DFT results

[r²SCAN] Zr5Al3C (P63/mcm): average interband ε_2 from 800 to 2500 nm = 31.1, mean absorption cross section per unit volume of a small sphere in water at wavelengths from 700 to 1350 nm = 5.0 μm² per μm³, mean absorption cross section per unit volume of a small sphere in water at wavelengths from 400 to 700 nm = 16.6 μm² per μm³
[r²SCAN] Hf2CN (R-3m): average interband ε_2 from 800 to 2500 nm = 2.3, mean absorption cross section per unit volume of a small sphere in water at wavelengths from 700 to 1350 nm = 7.4 μm² per μm³, mean absorption cross section per unit volume of a small sphere in water at wavelengths from 400 to 700 nm = 31.6 μm² per μm³
[r²SCAN] Pu2C3-type thorium sesquicarbide: average interband ε_2 from 800 to 2500 nm = 30.2, mean absorption cross section per unit volume of a small sphere in water at wavelengths from 700 to 1350 nm = 6.6 μm² per μm³, mean absorption cross section per unit volume of a small sphere in water at wavelengths from 400 to 700 nm = 16.1 μm² per μm³
[r²SCAN] Zr2Ti2Mo (R-3m): average interband ε_2 from 800 to 2500 nm = 40.2, mean absorption cross section per unit volume of a small sphere in water at wavelengths from 700 to 1350 nm = 4.3 μm² per μm³, mean absorption cross section per unit volume of a small sphere in water at wavelengths from 400 to 700 nm = 11.0 μm² per μm³
[r²SCAN+rVV10] monoclinic Ni2RhIr2 (C2/m): average interband ε_2 from 800 to 2500 nm = 113.9, mean absorption cross section per unit volume of a small sphere in water at wavelengths from 700 to 1350 nm = 1.7 μm² per μm³, mean absorption cross section per unit volume of a small sphere in water at wavelengths from 400 to 700 nm = 7.5 μm² per μm³
[r²SCAN] Ta2Zn3Al14Si (R-3m): average interband ε_2 from 800 to 2500 nm = 87.2, mean absorption cross section per unit volume of a small sphere in water at wavelengths from 700 to 1350 nm = 2.5 μm² per μm³, mean absorption cross section per unit volume of a small sphere in water at wavelengths from 400 to 700 nm = 8.1 μm² per μm³
[r²SCAN+rVV10] monoclinic PtAuTe4 (C2/m): average interband ε_2 from 800 to 2500 nm = 61.9, mean absorption cross section per unit volume of a small sphere in water at wavelengths from 700 to 1350 nm = 2.8 μm² per μm³, mean absorption cross section per unit volume of a small sphere in water at wavelengths from 400 to 700 nm = 16.7 μm² per μm³
[r²SCAN] tetragonal Pr2RuZn4 (P4/nmm): average interband ε_2 from 800 to 2500 nm = 33.4, mean absorption cross section per unit volume of a small sphere in water at wavelengths from 700 to 1350 nm = 3.9 μm² per μm³, mean absorption cross section per unit volume of a small sphere in water at wavelengths from 400 to 700 nm = 12.5 μm² per μm³
[r²SCAN] hexagonal GaAl5 (P6_3/mmc): average interband ε_2 from 800 to 2500 nm = 115.2, mean absorption cross section per unit volume of a small sphere in water at wavelengths from 700 to 1350 nm = 0.6 μm² per μm³, mean absorption cross section per unit volume of a small sphere in water at wavelengths from 400 to 700 nm = 2.4 μm² per μm³
[r²SCAN] rhombohedral BiGaO2 (R-3m): average interband ε_2 from 800 to 2500 nm = 0.5, mean absorption cross section per unit volume of a small sphere in water at wavelengths from 700 to 1350 nm = 3.0 μm² per μm³, mean absorption cross section per unit volume of a small sphere in water at wavelengths from 400 to 700 nm = 19.2 μm² per μm³
[r²SCAN] tetragonal Mg2TiWN4 (I-4m2): average interband ε_2 from 800 to 2500 nm = 6.1, mean absorption cross section per unit volume of a small sphere in water at wavelengths from 700 to 1350 nm = 11.6 μm² per μm³, mean absorption cross section per unit volume of a small sphere in water at wavelengths from 400 to 700 nm = 20.7 μm² per μm³
[r²SCAN] hexagonal Ti2GaO (P6_3/mmc): average interband ε_2 from 800 to 2500 nm = 33.2, mean absorption cross section per unit volume of a small sphere in water at wavelengths from 700 to 1350 nm = 3.6 μm² per μm³, mean absorption cross section per unit volume of a small sphere in water at wavelengths from 400 to 700 nm = 16.7 μm² per μm³